compound & space group & functional & remark & mixing enthalpy with respect to C2/m Sn$_{5}$HgSe$_{6}$ and C2/m Pb$_{5}$HgSe$_{6}$ [meV/atom] \\
\hline
tin lead mercury selenide SnPb$_{4}$HgSe$_{6}$ & #5 & HSE06 & doubtful: it includes the strain energy of another functional's geometry & -0.825 \\